DFT results

Q: What does HSE06 hybrid DFT give for monoclinic hafnium oxide?
A: The Hf–O distance (5th nearest O atom) is 2.15 Å, the Hf–O stretching force constant for the 5th nearest O atom is 3.6 eV/Å², the Hf–O distance (6th nearest O atom) is 2.22 Å, the Hf–O stretching force constant for the 6th nearest O atom is -0.2 eV/Å², the Hf–O distance (7th nearest O atom) is 2.23 Å and the Hf–O stretching force constant for the 7th nearest O atom is 1.0 eV/Å².

Q: What does r2SCAN+rVV10 give for a 4-atom Nb cluster on Cu(111) (lowest form found, unreacted with the surface) (remark: this method missed its lab check)?
A: The binding energy per atom relative to isolated adatoms (positive = bound) is 1.76 eV, the binding energy of one atom to the rest of the adsorbed cluster, relative to an isolated adatom (positive if bound) is 2.48 eV, the E/atom above the bulk metal is 1.58 eV, the E_b/n relative to isolated gas-phase atoms (positive = bound) is 5.18 eV and the fragmentation energy, N → 2 + 2 atoms, both fragments adsorbed is 2.33 eV.

Q: What does r2SCAN meta-GGA give for a N dopant on an O site (NO) in bixbyite indium oxide (Ia-3) (charge -1, C1 symmetry, atom: the defect's N, with 4 In as neighbours)?
A: The largest eigenvalue of the on-site force-constant matrix (all other atoms held fixed) is 23.0 eV/Å², the on-site force constant along the intermediate principal axis (all other atoms fixed) is 14.3 eV/Å² and the on-site force constant along the softest direction (all other atoms fixed) is 13.3 eV/Å².

Q: What does r2SCAN+rVV10 give for a free-standing (001) film of 3 cation layers cut from brookite (Pbca) TiO2 (indexed on a 9.2 × 5.4 × 5.1 Å cell, bare) (remark: not checked against measurements; it may have no barrier to the lower form; only metastable)?
A: The average bond length d_avg in cation layer 1 from the surface (mean of both sides of the slab) is 1.876 Å and the average bond length d_avg in cation layer 2 from the surface (mean of both sides of the slab) is 1.950 Å.

Task: estimate the optB88-vdW//rev-vdW-DF2 result for the reaction NiCp(NO)* → Ni(cyclo[CCHCHCHCH])(NO)* + H* on Si-terminated NiSi2(111) (remark: the same calculation in rev-vdW-DF2 missed its lab check; the barrier may be too low, as DFT didn't follow the whole path).
Answer: reaction barrier measured from the adsorbed reactant 1.31 eV and E_TS relative to the gas-phase reactant -0.40 eV

Q: What does PBE0-D3(BJ)/SMD//B3LYP-D4 with 12 explicit outer waters give for the stepwise complex formation reaction [Mg(H₂O)₆]²⁺ + Cl⁻ ⇌ [MgCl(H₂O)₅]⁺ + H₂O in aqueous medium (remark: the same calculation in ωB97M-V/SMD missed its lab check; the method's mean absolute error on like measurements is 2.2 log units)?
A: The log10 of the stability constant at 25 °C is -2.2.

Task: estimate the PBEsol at r2SCAN's lattice result for a B-vacancy complex (BSi–VSi) in c-silicon (charge +1, C3v symmetry, local vibrational mode: the only one, 2-fold degenerate).
Answer: ω_harm (64-site cell, 1 k-point) 691 1/cm

Q: What does r2SCAN+rVV10 give for the reaction N-H* + Ru(chd)(CO)3 → N-Ru(CO)3(chd·H)* (Ru(chd)(CO)3 = tricarbonyl(1,3-cyclohexadiene)ruthenium) on amorphous Si3N4 with 4.3 NH2 and 4.3 NH per nm² (1.16 nm² cell) (remark: not checked against measurements; its edge-sharing tetrahedra may be unusually reactive; one patch of a glass that a learned potential made; the slab has a lower form)?
A: The E(adsorbed products) − E(separated reactants) is 0.52 eV.